Simulation summary

crystal  space group  system  functional  formation energy [eV atom⁻¹]
orthorhombic CdZn₂Sn₃N₆  No. 33  -  r2SCAN+rVV10  -0.07
tetragonal KScTe₂  No. 141  -  r2SCAN  -1.29
orthorhombic La₂TeS₂  No. 62  -  HSE06+D3  -2.32
orthorhombic IrOsSbTeS₂  No. 29  NM calculation  r2SCAN+rVV10  -0.38
orthorhombic SrCuGe  No. 62  -  r2SCAN  -0.41
monoclinic LiCuCdGeS₄  No. 7  -  r2SCAN  -0.76
rhombohedral HgRhO₂  No. 166  -  PBEsol  -0.61
rhombohedral Ru₈PdPt  No. 160  -  HSE06+D3  0.02
monoclinic NiAlO(AsO₄)  No. 15  -  r2SCAN+U  -2.01
hexagonal Fe₄GeTe  No. 189  -  r2SCAN  0.06
HfGe8Si3Se24  P1  -  r2SCAN+rVV10  -0.41
triclinic SrCeGd₁₁Cu₃O₂₄  No. 1  -  HSE06  -2.89
cubic Mg₆NiO₈  No. 225  -  r2SCAN+U  -2.63
tetragonal Cu₂Cd₅InS₈  No. 111  -  r2SCAN  -0.66
hexagonal MgTa₂N  No. 194  -  r2SCAN  -0.48
tetragonal Ca₁₁CdO₁₂  No. 123  -  r2SCAN  -3.06
SrZn3Al2  Cmmm  -  LDA  -0.25
orthorhombic CsSr₂Au₃  No. 63  -  r2SCAN  -0.66
trigonal Zr₄NbHgCdTlB₈  No. 156  -  r2SCAN  -0.76
orthorhombic CsBa₂₀O₂₀  No. 65  -  r2SCAN+rVV10  -2.72
triclinic BaMgMo₆S₈  No. 1  -  r2SCAN+rVV10  -1.08
tetragonal Ba(O₂)₂  No. 141  -  r2SCAN  -1.12
orthorhombic PtGa₃  No. 63  -  r2SCAN  -0.41
monoclinic In₁₇NbSb₆S₃₆  No. 6  -  HSEsol  -0.57